DFT results

InZr4O2Se (space group P-6m2, no. 187) by DFT-LDA → enthalpy of formation -1.82 eV per atom
NiPtIrSi3 (space group R3m, no. 160) by r²SCAN+rVV10 → enthalpy of formation -0.41 eV per atom
VNb3O10 (space group Pm, no. 6) by OFR2 (remark: doubtful: it includes the strain energy of another functional's geometry) → enthalpy of formation -2.65 eV per atom
Ti2CN (space group P-3m1, no. 164) by DFT (PBEsol) → enthalpy of formation -1.44 eV per atom
Mg4CdZnO6 (space group Pm) by mBEEF → enthalpy of formation -2.34 eV per atom
In2BaO4 (space group I4_1/amd, no. 141) by SevenNet-l3i5 (machine-learned potential) → enthalpy of formation -1.85 eV per atom
Mo2SiGe3 (space group C2, no. 5) by MACE-MPA-0 (machine-learned potential) → enthalpy of formation -0.18 eV per atom
AlTlZnSe2STe (space group P1, no. 1) by PET-OMat-S (machine-learned potential) → enthalpy of formation -0.53 eV per atom